Simulation summary

Crystal, System, Functional, Remark, Result
H-decorated V_O near the interface between Al2O3 and GaN(0001), "1.1 Å into the amorphous Al2O3 from interface 2, the N face, (000-1), of GaN against Al2O3", TASK, one site in one model; the passivant doesn't stay bonded at the defect; the defect moves or rebonds away from this site; includes a wider rearrangement of the stack; its depth differs with its charge; the same calculation in HSE06 missed its lab check, "ε(+3/+1) − E_VBM, GaN 1.67 eV"
N-decorated V_O near the interface between Al2SiO5 and GaN(0001), "0.8 Å into the amorphous Al2SiO5 from interface 1, the Ga face, (0001), of GaN against Al2SiO5", TASK, one site in one model; one charge is only metastable; the glass itself may hold the carrier; the same calculation in HSE06 missed its lab check, "ε(+3/+2) − E_VBM, GaN -0.69 eV"
oxygen vacancy near the interface of (0001)-oriented GaN with HfO2, "1.5 Å into the amorphous HfO2 from interface 2, the N face, (000-1), of GaN against HfO2, at a site bonded to 3 Hf", HISS, one site in one model; a nearby site is lower; a lower state of another sort isn't counted; the defect moves or rebonds away from this site; a lower structure may be missing; the same calculation in HSE06 missed its lab check, "ε(+2/+1) − E_VBM, GaN 0.58 eV"
Ga on Si's site near the interface of Si3N4 on the polar faces of GaN, "2.8 Å into the amorphous Si3N4 from interface 2, the N face, (000-1), of GaN against Si3N4, at a site bonded to 4 N", HSE06 hybrid DFT, one site in one model; the glass itself may hold the carrier; this method missed its lab check, "ε(0/-1) − E_VBM, GaN 0.87 eV; depth of the (0/-1) level below the GaN conduction band minimum 2.34 eV; 0/-1 CTL referenced to the VBM of amorphous Si3N4 0.51 eV; trap depth below the conduction band of amorphous Si3N4, 0/-1 transition 3.93 eV"
H-decorated V_N near the interface between SiO2 and the polar GaN surfaces, "5.9 Å into the GaN from interface 2, the N face, (000-1), of GaN against SiO2", r2SCAN meta-GGA, one site in one model; a metastable level in HSE06; the passivant doesn't stay bonded at the defect; the same calculation in HSE06 missed its lab check, "ε(+2/+1) − E_VBM, GaN 1.87 eV"
Ga vacancy near the pseudomorphic Al0.5Ga0.5N/GaN(0001) interface, "1.6 Å into the GaN from interface 2, the N face, (000-1), of GaN against Al0.5Ga0.5N, at a site bonded to 4 N", HSE06 hybrid DFT, one site in one model; the defect moves or rebonds away from this site; not converged with the cell's size; this method missed its lab check, "ε(+4/+3) − E_VBM, GaN 0.04 eV; depth of the (+4/+3) level below the GaN conduction band minimum 3.17 eV; ε(+4/+3) − E_VBM, Al0.5Ga0.5N 0.35 eV; depth of the (+4/+3) level below the Al0.5Ga0.5N conduction band minimum 3.80 eV; ε(+3/0) − E_VBM, GaN 0.84 eV; depth of the (+3/0) level below the GaN conduction band minimum 2.37 eV"